Calculated properties

DFT (PBE) predicts that InGaAlP3 (space group P3m1) (+4.5% shear strain between [0001] and [11-20]) has an average nearest-neighbor distance of 2.404 Å, a shortest In–neighbor distance in the first coordination shell of 2.497 Å and a d_max from In to its first coordination shell of 2.579 Å.
DFT (PBEsol) gives a sheet of Sb2SeTe2 (+0.8% biaxial strain in its plane) an average nearest-neighbor distance of 2.943 Å, a z_max − z_min of the atomic positions of 7.168 Å, a shortest Te–neighbor distance in the first coordination shell of 2.979 Å and a d_max from Te to its first coordination shell of 3.137 Å.
DFT (PBEsol) predicts that AuAl (space group Fd-3m) (on the lattice of LiAl) has an average nearest-neighbor distance of 2.737 Å and an average of the 8 shortest interatomic distances from the Au site of 2.737 Å.
DFT (PBE) predicts that cubic Co3O4 (+4.5% biaxial strain in the (001) plane, other dimensions held) (remark: doubtful) has an average nearest-neighbor distance of 1.953 Å, a shortest O–neighbor distance in the first coordination shell of 1.948 Å and a d_max from O to its first coordination shell of 1.993 Å.
DFT-LDA gives intermetallic IrPtCu9Al (space group No. 44) (-4.5% biaxial strain in the (001) plane, other dimensions held) an average nearest-neighbor distance of 2.442 Å, a shortest Pt–neighbor distance in the first coordination shell of 2.480 Å and a d_max from Pt to its first coordination shell of 2.536 Å.
DFT (PBEsol) gives Ni6SbTe2 (space group No. 107) (+2.25% shear strain between [001] and [100]) an average nearest-neighbor distance of 2.511 Å, a shortest Te–neighbor distance in the first coordination shell of 2.456 Å and a d_max from Te to its first coordination shell of 2.669 Å.
DFT (PBEsol) predicts that intermetallic TaNbMo2Co8 (space group No. 156) (+2% uniaxial strain along [1-100], other dimensions held) has an average nearest-neighbor distance of 2.438 Å, a shortest Mo–neighbor distance in the first coordination shell of 2.670 Å and a d_max from Mo to its first coordination shell of 2.870 Å.
r2SCAN meta-GGA gives the strontium hafnium oxide Sr2HfO4 (space group No. 139) (on the lattice of Sr2TiO4) an average nearest-neighbor distance of 2.101 Å and an average of the 6 shortest interatomic distances from the Hf site of 1.992 Å.
DFT (PBEsol) gives Cs2AgBiBr6 (space group Fm-3m) (-2.4% biaxial strain in the (001) plane, other dimensions held) an average nearest-neighbor distance of 2.936 Å, a shortest Cs–neighbor distance in the first coordination shell of 3.861 Å and a d_max from Cs to its first coordination shell of 3.909 Å.
r2SCAN+D3(BJ) gives the lead mercury selenide PbHgSe2 (space group No. 156) (on the lattice of PbHgS2) an average nearest-neighbor distance of 2.663 Å and an average of the 3 shortest interatomic distances from the Se site of 2.663 Å.
DFT (PBE) predicts that the titanium niobium nitride Ti2Nb3N5 (space group No. 166) (+1% biaxial strain in the (11-20) plane, other dimensions held) has an average nearest-neighbor distance of 2.169 Å, a shortest N–neighbor distance in the first coordination shell of 2.128 Å and a d_max from N to its first coordination shell of 2.236 Å.
DFT (PBE) predicts that the vanadium manganese nitride VMnN (space group No. 109) (+4.5% uniaxial strain along [100], other dimensions held) (remark: doubtful) has an average nearest-neighbor distance of 1.928 Å, a shortest Mn–neighbor distance in the first coordination shell of 1.952 Å and a d_max from Mn to its first coordination shell of 2.079 Å.
DFT (PBEsol) gives ordered Sn0.25Ge0.625Si0.125 (space group No. 121) (+2% biaxial strain in the (001) plane, other dimensions held) an average nearest-neighbor distance of 2.525 Å, a shortest Si–neighbor distance in the first coordination shell of 2.475 Å and a d_max from Si to its first coordination shell of 2.475 Å.
DFT-LDA predicts that the tantalum vanadium nitride Ta2VN3 (space group No. 174) (-2.25% biaxial strain in the (0001) plane, other dimensions held) has an average nearest-neighbor distance of 2.009 Å, a shortest V–neighbor distance in the first coordination shell of 2.026 Å and a d_max from V to its first coordination shell of 2.026 Å.
DFT (PBEsol) predicts that a sheet of Mo4SSeTe6 (-1.5% biaxial strain in its plane) has an average nearest-neighbor distance of 2.605 Å, a z_max − z_min of the atomic positions of 10.88 Å, a shortest Te–neighbor distance in the first coordination shell of 2.680 Å and a d_max from Te to its first coordination shell of 2.790 Å.
DFT (PBE) predicts that a sheet of titanium tin sulfide TiSnS4 (+2.4% biaxial strain in its plane) has an average nearest-neighbor distance of 2.503 Å, a z_max − z_min of the atomic positions of 2.830 Å, a shortest S–neighbor distance in the first coordination shell of 2.469 Å and a d_max from S to its first coordination shell of 2.653 Å.
DFT (PBE) gives PbSi5N8 (space group No. 166) (on the lattice of GeSi5N8) an average nearest-neighbor distance of 1.806 Å and an average of the 6 shortest interatomic distances from the Pb site of 2.088 Å.
DFT (PBE) predicts that Cs2Au2Br5Cl (space group No. 42) (+3% biaxial strain in the (001) plane, other dimensions held) has an average nearest-neighbor distance of 2.762 Å, a shortest Cs–neighbor distance in the first coordination shell of 4.045 Å and a d_max from Cs to its first coordination shell of 4.187 Å.
DFT (PBE) gives a sheet of Zn2NF an average nearest-neighbor distance of 1.989 Å, a z_max − z_min of the atomic positions of 3.097 Å, a cell length a of 3.371 Å and an average of the 3 shortest interatomic distances from the F site of 2.146 Å.
r2SCAN meta-GGA predicts that Tl2CdSe2O6 (space group No. 166) (on the lattice of K2CdSe2O6) has an average nearest-neighbor distance of 1.959 Å and an average of the 9 shortest interatomic distances from the Tl site of 2.989 Å.
DFT (PBEsol) predicts that ordered Ge0.125Si0.875 (space group No. 146) (+2.4% biaxial strain in the (0001) plane, other dimensions held) has an average nearest-neighbor distance of 2.363 Å, a shortest Si–neighbor distance in the first coordination shell of 2.347 Å and a d_max from Si to its first coordination shell of 2.471 Å.
DFT (PBEsol) gives intermetallic RuNi2Al (space group No. 225) (on the lattice of MnNi2Al) an average nearest-neighbor distance of 2.473 Å and an average of the 8 shortest interatomic distances from the Ru site of 2.473 Å.
DFT (PBE) predicts that TiSiO4 (space group No. 82) (on the lattice of SnSiO4) has an average nearest-neighbor distance of 1.662 Å and an average of the 4 shortest interatomic distances from the Ti site of 1.810 Å.
DFT (PBE) predicts that intermetallic W5Co3Pt2 (space group No. 123) (+1.5% shear strain between [001] and [100]) has an average nearest-neighbor distance of 2.634 Å, a shortest Co–neighbor distance in the first coordination shell of 2.590 Å and a d_max from Co to its first coordination shell of 2.699 Å.